DFT results

| formula | system | functional | remark | intrinsic-atomic-orbital (IAO) charge of O (ground state) [e] |
|---|---|---|---|---|
| HfO2 on InGaZn4O7 (both amorphous) | O atom (bonded to 3 Hf at 2.02 to 2.23 Å; 0.6 Å from the defect's centre; 3.7 Å into the amorphous HfO2 from the interface) at an O vacancy (charge +2; 3.7 Å into the amorphous HfO2 from the interface) in a stack | hybrid DFT (HSE06) | one small model of the interface; includes a wider rearrangement of the stack; atoms move off their sites; the defect has rebonded away from its first site | -0.78 |
| Hf0.5Zr0.5O2 on SiO2 (both amorphous) | O atom (bonded to 1 Zr at 2.05 Å and 2 Hf at 2.11 to 2.13 Å; 5.1 Å from the defect's centre; 2.8 Å into the amorphous Hf0.5Zr0.5O2 from the interface) at an O vacancy (charge 0; 5.6 Å into the amorphous Hf0.5Zr0.5O2 from the interface) in a stack | hybrid DFT (HSE06) | one small model of the interface; includes a wider rearrangement of the stack | -0.81 |
| Al2O3 on InGaZnO4 (both amorphous) | O atom (bonded to 3 Al at 1.73 to 1.95 Å; 3.0 Å from the defect's centre; 3.1 Å into the amorphous Al2O3 from the interface) at an O vacancy with added Cl (charge +1; 2.1 Å into the amorphous Al2O3 from the interface) in a stack | hybrid DFT (HSE06) | one small model of the interface; includes a wider rearrangement of the stack | -0.90 |
| Si4O5N2 on (001)-oriented Si | O atom (bonded to 2 Si at 1.62 to 1.67 Å with an angle of 129°; 1.9 Å from the defect's centre; 5.2 Å into the amorphous Si4O5N2 from the other interface) at a Si dangling bond (backed by two N and one O) with added F (charge 0; 4.1 Å into the amorphous Si4O5N2 from the interface) in a stack | hybrid DFT (HSE06) | one small model of the interface | -0.90 |
| Al2O3 on InGaZn4O7 (both amorphous) | O atom (bonded to 3 In at 2.06 to 2.33 Å; 2.1 Å from the defect's centre; 2.5 Å into the amorphous InGaZn4O7 from the interface) at an O vacancy (charge +2; 1.4 Å into the amorphous InGaZn4O7 from the interface) in a stack | hybrid DFT (HSE06) | one small model of the interface | -0.86 |
| a-HfO2 on monolayer MoS2 | O atom (bonded to 1 O at 1.46 Å and 2 Hf at 2.25 to 2.26 Å; 0.0 Å from the defect's centre; 1.5 Å into the amorphous HfO2 from the interface) at an O dangling bond (backed by three Hf) (charge +1; 1.5 Å into the amorphous HfO2 from the interface) in a stack | HSE06 on HSE06+D3(BJ) geometries | one small model of the interface; the defect has rebonded away from its first site | -0.45 |
| Al2O3 layer on the (0001) surface of Al0.25Ga0.75N | O atom (bonded to 3 Al at 1.83 to 2.03 Å; 1.4 Å from the defect's centre; 2.4 Å into the amorphous Al2O3 from the interface at the N face (000-1) of Al0.25Ga0.75N) at an O vacancy (charge +2; 1.7 Å into the amorphous Al2O3 from the interface at the N face (000-1) of Al0.25Ga0.75N) in a stack | hybrid DFT (HSE06) | one small model of the interface; the glass has partly ordered; includes a wider rearrangement of the stack | -0.88 |
| SiO2 on Si0.75Ge0.25(110) strained to Si | O atom (bonded to 2 Si at 1.62 Å with an angle of 138°; 2.2 Å from the defect's centre; 1.8 Å into the amorphous SiO2 from the interface) at a Si dangling bond (backed by two O and one Si) with added Cl (charge 0; 1.8 Å into the amorphous SiO2 from the interface) in a stack | hybrid DFT (HSE06) | one small model of the interface | -0.91 |
| Si(001)–SiO2 interface model 2 | O atom (bonded to 2 Si at 1.62 Å with an angle of 124°; 3.3 Å from the defect's centre; 5.0 Å into the amorphous SiO2 from the other interface) at an O vacancy (charge 0; 5.2 Å into the amorphous SiO2 from the interface) in a stack | hybrid DFT (HSE06) | one small model of the interface | -0.92 |
| monoclinic HfO2(001) on amorphous SiO2 | O atom (bonded to 2 Si at 1.64 to 1.66 Å and 1 Hf at 2.64 Å; 3.7 Å from the defect's centre; 1.1 Å into the amorphous SiO2 from the interface) at an O vacancy with added 2 H (charge 0; 0.3 Å into the amorphous SiO2 from the interface) in a stack | hybrid DFT (HSE06) | one small model of the interface; atoms move off their sites | -0.90 |
| Al2O3 on InGa3Zn2O8 (both amorphous) | O atom (bonded to 3 Al at 1.78 to 1.83 Å; 4.1 Å from the defect's centre; 2.2 Å into the amorphous Al2O3 from the interface) at Sn on Ga's site with added H (charge 0; 1.1 Å into the amorphous InGa3Zn2O8 from the interface) in a stack | hybrid DFT (HSE06) | one small model of the interface | -0.89 |